Computed values

| formula | symmetry | system | functional | remark | result |
|---|---|---|---|---|---|
| interstitial C near the interface of nitrided SiO2 on the polar faces of 4H-SiC | - | 1.8 Å into the amorphous SiO2 from interface 1, the Si face, (0001), of 4H-SiC against nitrided SiO2, bonded to 1 C + 1 H at charge +2, bonded to 1 C + 2 Si at charge -2, Fermi level at the VBM of 4H-SiC, against graphite | HSE06 | one site in one model; the defect moves or rebonds away from this site; not checked against measurements | E_form(q = +1) -0.22 eV; E_form(q = 0) 0.29 eV |
| NiSi | Pnma, No. 62 | aluminum atoms randomly occupying silicon lattice sites, 6.2 defects per 100 lattice sites, i.e. 12% of the Si sublattice | r²SCAN on PBEsol geometries | - | density of states at the Fermi level 0.23 states/(eV atom) |
| loss of one Cl atom from adsorbed Al(CH₃)₂Cl₂ to the surface, forming Al(CH₃)₂Cl* and Cl*, on Al-terminated Ni₂Al₃(101̄1) | - | - | harmonic transition-state theory on RPBE//rev-vdW-DF2 | - | log10 of the forward rate coefficient in s⁻¹ at 200 °C 9.3; log10 of the forward rate coefficient in s⁻¹ at 300 °C 9.8; log10 of the forward rate coefficient in s⁻¹ at 400 °C 10.2; log10(k_rev/s⁻¹) at 300 °C, per site at unit coverages 8.4 |
| monoclinic ZrO₂ | P2₁/c, No. 14 | O-site vacancy next to a Si-on-Zr substitution (V(O)–Si(Zr)), charge +1, spin 1/2, on the O site with 3 Zr at a mean 2.09 Å, about C1 symmetry, nucleus: Zr with 6 O at 2.03 to 2.29 Å, with the most spin | PBEsol on HSE06 geometries | not checked against measurements; this charge is never the stable one | e²qQ/h (⁹¹Zr) -47.9 MHz |
| bare W(110) | - | surface W atom (bonded to 10 W, and to Cl of the adsorbate; level with the adsorbate-free surface's top heavy atom; one of 2 alike) beside reacted SiCl2 (split into ClSi (on W) and Cl (on W)), coverage 0.88 per nm² | RPBE ΔSCF on r²SCAN+rVV10 geometries | its lab check passed, but had no case like this; other products may be lower | W 4f7/2 core-level binding energy (CLBE, Fermi-level reference, aligned to one measured peak) 31.23 eV; W 4f7/2 BE shift from the substrate signal -0.17 eV |
| beta-Ga₂O₃ | C2/m, No. 12 | Mg-on-Ga substitution next to a Ca-on-Ga substitution (Mg(Ga)–Ca(Ga)), lowest-energy configuration for each charge state | HSEsol | the pair may not be bound; the supercell may bias an open shell's anisotropy; not checked against measurements | lowest principal value of the force dipole tensor at defect charge q = -1, Fermi level at the top of the valence band (positive when it dilates the crystal) 17.0 eV; intermediate principal value of the elastic dipole tensor (positive = expansive) for charge state -1, Fermi level at the VBM 18.3 eV; maximum principal elastic dipole, charge -1, E_F − E_VBM = 0 (positive for expansion) 22.9 eV |
| gas-phase dissociative electron attachment e⁻ + Pd(MeCp)(allyl) → Pd(allyl) + MeCp⁻ | - | - | ωB97M-V//ωB97X-D3(BJ) | not checked against measurements | thermochemical threshold E_th(0 K) 1.38 eV |
| β-Si₃N₄ | P6₃/m, No. 176 | antisite Si on the N sublattice next to a Hf-on-Si substitution (Si(N)–Hf(Si)), charge +3, on the N site with 3 Si at 1.73 to 1.74 Å, atom: Si with 3 N at 1.72 to 1.81 Å, 1.7 Å from the defect | PBEsol ΔSCF on r²SCAN geometries | such values missed their lab check; the frozen core may make Si's shifts 10 to 20% too large | Si 2p core-level shift (CLS) referenced to the ideal bulk crystal 0.23 eV |